First-principles data

the gas-phase dissociative ionization e⁻ + C6H5Br → C6H4Br (SMILES Brc1[c]cccc1) + H⁺ + 2 e⁻, parent molecule: bromobenzene by B2GP-PLYP-D3(BJ)//ωB97X-D3(BJ) (remark: this method's mean absolute error is over its lab check's limit) => thermochemical threshold at 0 K 18.42 eV
gas-phase DEA reaction BrO2 + e⁻ → BrO + O⁻ by PBE0-D3(BJ)//ωB97X-D3(BJ) (remark: not checked against measurements) => thermochemical threshold at 0 K 0.69 eV
the gas-phase dissociative ionization e⁻ + n-C4H10 → C2H5⁺ + C2H5 + 2 e⁻, parent molecule: butane by CCSD(T)//ωB97X-D3(BJ) => thermochemical threshold at 0 K 11.79 eV
gas-phase dissociative ionization e⁻ + TiCl4(OMe2) → TiCl4 + Me2O⁺ + 2 e⁻ by r²SCAN-D4//ωB97X-D3(BJ) (remark: not checked against measurements) => thermochemical threshold at 0 K 9.85 eV